Simulation summary

Within PBE0-D3(BJ)//ωB97X-D3(BJ), the gas-phase dissociative electron attachment e⁻ + EtCHO → CH3CHCHO + H⁻ (parent molecule: propanal) (remark: not checked against measurements) is found to have a thermochemical threshold energy at 0 K of 3.02 eV.

the gas-phase DEA channel V(OH) + e⁻ → V⁻ + OH was studied in PBE0-D3(BJ)//ωB97X-D3(BJ) (remark: not checked against measurements), where its thermochemical threshold energy at 0 K equals 3.92 eV.

the gas-phase dissociative electron attachment e⁻ + Te(SiMe3)Cl → TeCl⁻ + SiMe3 was studied in B2GP-PLYP-D3(BJ)//ωB97X-D3(BJ) (remark: not checked against measurements), where its thermochemical threshold energy at 0 K equals 0.62 eV.

Within PBE0-D3(BJ)//ωB97X-D3(BJ), the gas-phase dissociative ionization e⁻ + FeCpCl(CO)2 → FeCpCl(CO) + CO⁺ + 2 e⁻ (remark: not checked against measurements; a ground state's spin is unsure) is found to have a thermochemical threshold energy at 0 K of 14.93 eV.

Within ωB97M-V//ωB97X-D3(BJ), the gas-phase ion-pair formation e⁻ + Mo(CO)4(NH3) → Mo(CO)3(NH3)⁻ + CO⁺ + e⁻ (remark: not checked against measurements) is found to have a thermochemical threshold energy at 0 K of 15.06 eV.

Within ωB97M-V//ωB97X-D3(BJ), dissociative electron ionisation of an isolated SnFI2 molecule giving neutral SnFI, I⁺ and 2 outgoing electrons (remark: not checked against measurements) is found to have a thermochemical threshold energy at 0 K of 11.08 eV.

Within B2GP-PLYP-D3(BJ)//ωB97X-D3(BJ), the gas-phase dissociative electron attachment e⁻ + guan → (CH3)2CHNCNCH(CH3)2 + NMe2⁻ (parent molecule: the neutral radical of the N,N'-diisopropyl-2-dimethylamidoguanidinato ligand) (remark: not checked against measurements) is found to have a thermochemical threshold energy at 0 K of 0.10 eV.

the gas-phase dissociative ionization e⁻ + IrCl3 → IrCl2⁺ + Cl + 2 e⁻ was studied in ωB97M-V//ωB97X-D3(BJ) (remark: not checked against measurements), where its thermochemical threshold energy at 0 K equals 12.41 eV.

Within PBE0-D3(BJ)//ωB97X-D3(BJ), the capture of a free electron by vapor-phase WO(OH) with dissociation to WO⁻ + OH (remark: not checked against measurements) is found to have a thermochemical threshold energy at 0 K of 3.94 eV.

Within ωB97M-V//ωB97X-D3(BJ), the gas-phase dissociative electron attachment e⁻ + GaMe2Cl → GaMe2⁻ + Cl (remark: not checked against measurements) is found to have a thermochemical threshold energy at 0 K of 3.74 eV.

Within ωB97M-V//ωB97X-D3(BJ), the gas-phase ion-pair formation e⁻ + AlMe2(OiPr) → AlMe2⁺ + OiPr⁻ + e⁻ (remark: not checked against measurements) is found to have a thermochemical threshold energy at 0 K of 9.40 eV.

Within ωB97M-V//ωB97X-D3(BJ), the gas-phase ion-pair formation e⁻ + Co(NMe2)2 → Co(NMe2)⁺ + NMe2⁻ + e⁻ (remark: not checked against measurements) is found to have a thermochemical threshold energy at 0 K of 9.13 eV.

the gas-phase ion-pair formation e⁻ + AsH2(tBu) → AsH2⁻ + tBu⁺ + e⁻ was studied in PBE0-D3(BJ)//ωB97X-D3(BJ) (remark: not checked against measurements), where its thermochemical threshold energy at 0 K equals 7.86 eV.

Within ωB97M-V//ωB97X-D3(BJ), GaFCl⁺ formation from gas-phase GaF2Cl (e⁻ + GaF2Cl → GaFCl⁺ + F + 2e⁻) (remark: not checked against measurements) is found to have a thermochemical threshold energy at 0 K of 13.74 eV.

MoCl4⁺ formation from gas-phase MoOCl4 (e⁻ + MoOCl4 → MoCl4⁺ + O + 2e⁻) was studied in r2SCAN-D4//ωB97X-D3(BJ) (remark: not checked against measurements), where its thermochemical threshold energy at 0 K equals 13.59 eV.

the gas-phase dissociative electron attachment e⁻ + BEtCl → BEt + Cl⁻ was studied in ωB97M-V//ωB97X-D3(BJ) (remark: not checked against measurements), where its thermochemical threshold energy at 0 K equals 0.46 eV.

the gas-phase ion-pair formation e⁻ + BCl3(SMe2) → BCl2(SMe2)⁺ + Cl⁻ + e⁻ was studied in PBE0-D3(BJ)//ωB97X-D3(BJ) (remark: not checked against measurements), where its thermochemical threshold energy at 0 K equals 6.76 eV.

Within PBE0-D3(BJ)//ωB97X-D3(BJ), the gas-phase dissociative electron attachment e⁻ + W(CO)4(SMe2) → W(CO)4⁻ + Me2S (remark: not checked against measurements) is found to have a thermochemical threshold energy at 0 K of -0.26 eV.

Within PBE0-D3(BJ)//ωB97X-D3(BJ), dissociative attachment (e + CoS → Co + S⁻, gas phase) (remark: not checked against measurements) is found to have a thermochemical threshold energy at 0 K of 1.52 eV.

Within CCSD(T)//ωB97X-D3(BJ), the gas-phase dissociative electron attachment e⁻ + C2H3F → C2H3⁻ + F (parent molecule: fluoroethylene) (remark: not checked against measurements) is found to have a thermochemical threshold energy at 0 K of 4.61 eV.

the gas-phase ion-pair formation e⁻ + CoCp(CO)(NH3) → CoCp(CO)⁻ + NH3⁺ + e⁻ was studied in PBE0-D3(BJ)//ωB97X-D3(BJ) (remark: not checked against measurements; a ground state's spin is unsure), where its thermochemical threshold energy at 0 K equals 9.73 eV.

Within PBE0-D3(BJ)//ωB97X-D3(BJ), dissociative ionization of gaseous HfF2(OH) by electron impact to give HfF2 + OH⁺ + 2 e⁻ (remark: not checked against measurements; the spin-orbit correction may lower a closed shell slightly too much) is found to have a thermochemical threshold energy at 0 K of 18.55 eV.

the gas-phase dissociative ionization e⁻ + Cu(acac)(NH3) → Cu(NH3) + acac⁺ (rearranged) + 2 e⁻ (acac: acetylacetonato) was studied in PBE0-D3(BJ)//ωB97X-D3(BJ) (remark: not checked against measurements), where its thermochemical threshold energy at 0 K equals 12.28 eV.

the gas-phase dissociative ionization e⁻ + P(iPr)Cl2 → P(iPr)Cl⁺ + Cl + 2 e⁻ was studied in PBE0-D3(BJ)//ωB97X-D3(BJ) (remark: not checked against measurements), where its thermochemical threshold energy at 0 K equals 11.32 eV.

Within B2GP-PLYP-D3(BJ)//ωB97X-D3(BJ), the gas-phase dissociative electron attachment e⁻ + Et2S2 → CH3CH2S⁻ + CH3CH2S (parent molecule: diethyl disulfide) (remark: not checked against measurements) is found to have a thermochemical threshold energy at 0 K of 0.88 eV.

Within PBE0-D3(BJ)//ωB97X-D3(BJ), the gas-phase dissociative electron attachment e⁻ + dmp → (CH3)2NCH2CH2CH + H⁻ (parent molecule: 3-dimethylaminopropyl radical) (remark: not checked against measurements; a ground state's spin is unsure) is found to have a thermochemical threshold energy at 0 K of 3.93 eV.

Within r2SCAN-D4//ωB97X-D3(BJ), the electron-attachment-induced cleavage of vapor-phase NbF5(OH2) into neutral NbF4(OH2) and the atomic fluorine anion (remark: not checked against measurements) is found to have a thermochemical threshold energy at 0 K of 2.34 eV.

Within CCSD(T)//ωB97X-D3(BJ), the gas-phase DEA reaction BHF2 + e⁻ → BHF⁻ + F (remark: not checked against measurements) is found to have a thermochemical threshold energy at 0 K of 7.08 eV.

the gas-phase dissociative ionization e⁻ + Ir(hfac)(CO)2 → Ir(hfac)(CO)⁺ + CO + 2 e⁻ (hfac: hexafluoroacetylacetonato) was studied in PBE0-D3(BJ)//ωB97X-D3(BJ) (remark: not checked against measurements), where its thermochemical threshold energy at 0 K equals 11.44 eV.

the gas-phase ion-pair formation e⁻ + Ni(MeCp) → Ni⁺ + MeCp⁻ + e⁻ was studied in r2SCAN-D4//ωB97X-D3(BJ) (remark: not checked against measurements), where its thermochemical threshold energy at 0 K equals 9.40 eV.

the gas-phase dissociative electron attachment e⁻ + Ti(MeCp)Br3 → TiBr3 + MeCp⁻ was studied in PBE0-D3(BJ)//ωB97X-D3(BJ) (remark: not checked against measurements), where its thermochemical threshold energy at 0 K equals 1.62 eV.

the gas-phase dissociative electron attachment e⁻ + GaMe(NiPr2) → GaMe + NiPr2⁻ was studied in r2SCAN-D4//ωB97X-D3(BJ) (remark: not checked against measurements), where its thermochemical threshold energy at 0 K equals 0.85 eV.